hafnon (HfO4Si), +1% [001] uniaxial strain by AM05 → theoretical energy gap 5.37 eV; vs measured: unstrained HfO4Si (amorphous): band gap 6.0 eV